Calculated properties

compound & space group & system & functional & remark & result \\
\hline
Be interstitial in a-Ta$_{50}$C$_{25}$N$_{25}$ & - & optimized from starting points in the largest free-volume pockets, avg. over sites & r²SCAN & a learned potential made the glass & magnetic moment of Be (at rest) 0 μB; distance from Be to its nearest atom (at rest) 1.69 Å \\
SiCl$_4$ adsorbed on (112)-oriented, Si-terminated tetragonal MoSi$_2$ after prior adsorption of 19.4 Mo atoms/nm² & - & surface cell area 1.24 nm² & rev-vdW-DF2 & this method missed its lab check on clean surfaces; an adsorbed state may be short-lived; it may split as it lands & adsorption energy (negative if bound) -1.03 eV \\
InGaZnO$_4$ (indium gallium zinc oxide) & P2/m & rhodium at the gallium position, Ga and Zn ordered in rows, charge -1, spin 1/2, about Cs symmetry, nucleus: Zn with 4 O at 1.95 to 1.99 Å, 3.14 Å from the atom with the most spin, mean of 2 alike & HSE06 & - & net spin on the atom (in its Voronoi cell) 0.013 electrons; net s spin on the atom (in its PAW sphere) -0.001 electrons; net d spin on the atom (in its PAW sphere) 0.005 electrons \\
Ni$_3$Si (nickel silicide) & Pm-3m & (111) facet, L12 structure, 16.0 Å slab, relaxed in the 1×1 cell, cut between atomic planes 2.00 Å apart, with Ni and Si outermost on both sides, for the outermost Si atom & r²SCAN & r2SCAN probably overstates the clean faces' magnetism & outward displacement from the bulk site -0.01 Å; lateral displacement from the bulk site 0.00 Å; Bader charge 0.27 e; shortest Si-Ni distance 2.449 Å; atomic magnetic moment 0.01 μB \\
α-Al$_2$O$_3$ & - & platinum at the aluminum position, charge +2, spin 1/2, about C1 symmetry, nucleus: O with 3 Al at 1.91 to 2.10 Å and 1 Pt at 1.96 Å, 1.96 Å from the atom with the most spin & r2SCAN on HSE06 geometries & - & quadrupole coupling eQVzz/h of ¹⁷O -6.13 MHz; net spin on the atom (in its Voronoi cell) 0.029 electrons \\
α-cristobalite SiO2(101) with 4.9 single silanols per nm² & - & band of the Si-O stretch of OH bonded to Si (mixed with the motion of the slab's own bonds; the highest in wavenumber of 3 such; one mode per cell) at the reacting site after the step O-H* + Si(nPr)(OMe)3 → O-Si(OMe)3* + C3H8, 1.6 nm² cell & rev-vdW-DF2 & such values missed their lab check in r2SCAN+rVV10; the product may have lower forms & harmonic wavenumber 982 cm-1 \\
diffusion of the Al vacancy along the coincidence interface of Al-terminated θ-CuAl2(001) with N-terminated WC-type TaN(0001) & - & periodic interface cell with 3:15 surface cells, 15° between the lattices, TaN strain 0.1% × -3.7% & PBEsol & the same calculation in r2SCAN missed its lab check; an idealized interface & migration barrier (along [010]) 1.25 eV; migration barrier (along [-100]) 1.25 eV; migration barrier in the easiest direction minus the bulk's 0.73 eV; migration barrier in the easiest direction minus the bulk's, plus the segregation energy -0.19 eV \\
the first transition state in the aqueous cleavage of the Si-Si bond of SiH2(SiH3)-SiH3 (a cluster model of silicon) by HF & - & 6 further explicit waters, etchant at 1 mol/L, associative path; at this point: Si-F forms and 2 H transfers & ωB97M-V/SMD//B3LYP-D4 & - & Si-Si Wiberg bond order (bond to the leaving group) 0.91; intrinsic atomic orbital charge on the central Si 0.39 e; intrinsic atomic orbital charge on the leaving Si 0.27 e; Si-F Wiberg bond order (forming bond) 0.16 \\
intermediate in the gas-phase ligand-exchange reaction TaH(CH$_3$)$_3$Cl + BH$_3$ → TaH$_2$(CH$_3$)$_3$ + BH$_2$Cl & - & singlet state, old and new bonds both present & PW6B95-D3(BJ)//ωB97X-D3(BJ) & not checked against measurements & enthalpy at 298 K relative to the separated reactants -97.9 kJ/mol \\
amorphous In-Ga-Zn oxide (In:Ga:Zn = 5:1:6) & - & O atom (neighbours Zn at 1.99 Å (which has 4 O), Zn at 2.00 Å (5 O), Zn at 2.02 Å (5 O), In at 2.09 Å (2 O); 3.21 Å from the defect) at an O vacancy holding one H (charge 0; as H on metal; the missing O was bonded to 2 In and 2 Zn; nearest metals In at 1.6 Å, In at 2.1 Å, Zn at 2.3 Å, Zn at 3.1 Å and Zn at 3.5 Å) & r²SCAN & a learned potential made the glass; it may ionize in a larger cell; this form is never the stable one in HSE06 & net s spin on the atom (in its PAW sphere) 0.005 electrons; net p spin on the atom (in its PAW sphere) 0.059 electrons \\
clean GaN (11-20) facet & - & neutral Sb atom on N's site, 1.14 nm² surface cell & rev-vdW-DF2//r2SCAN+rVV10 & r2SCAN+rVV10 missed its lab check; includes a rearrangement of the surface & segregation energy from the fifth atomic layer to the second atomic layer (negative if favourable) -1.30 eV; segregation energy from the fifth atomic layer to the third atomic layer (negative if favourable) -0.48 eV \\
gaseous ZrCl4(NHMe2) & - & name: tetrachloro(dimethylamine)zirconium & G0W0@ωB97X-D3(BJ)//ωB97X-D3(BJ) & not checked against measurements & binding energy of occupied level 19 (counted from the highest, with levels of like energy grouped) 38.5 eV \\
HfO2 & Pca21 & C on O's site next to Y on Hf's site, in its lowest form at each charge & HSE06 & the supercell may bias an open shell's anisotropy; its two charges lie on unlike sites or axes; a charge isn't stable at this strain; not checked against measurements & transition level above the valence band top at -2% biaxial strain in the (001) plane (+1/0) 3.549 eV; transition level above the valence band top at -1% strain under uniaxial stress along [100] (+1/0) 3.394 eV \\
H-covered Nb(110) at a coverage of 1.1 H atoms/nm², starting from the clean surface & - & 0.92 nm² surface cell & r2SCAN+rVV10 & from a provisional projection & mean H-Nb ICOHP (added H bonded to 3 Nb) -1.66 eV; mean H-Nb bond order ICOBI (added H bonded to 3 Nb) 0.25 \\
Ta2AlC & P63/mmc & interstitial Cl, most stable site, Cl next to 2 Ta and 3 Al, Cl taken from HCl with release of H2 & PBEsol on rescaled r2SCAN geometries & not checked against measurements & solution energy (without zero-point energy) 2.87 eV; solution energy (with zero-point energy from r2SCAN) 2.87 eV \\
amorphous Ga-Zn oxide (Ga:Zn = 1:2) & - & Zn atom (bonded to 4 O; 2.52 Å from the defect) at interstitial H (charge +1; as a hydroxyl; nearest metals Zn at 2.3 Å, Zn at 2.5 Å, Ga at 2.6 Å, Zn at 2.8 Å and Ga at 2.9 Å) & LAK on r2SCAN geometries & such values missed their lab check; a learned potential made the glass; includes a lasting rearrangement of the glass & quadrupole coupling C_Q of ⁶⁷Zn -12.2 MHz \\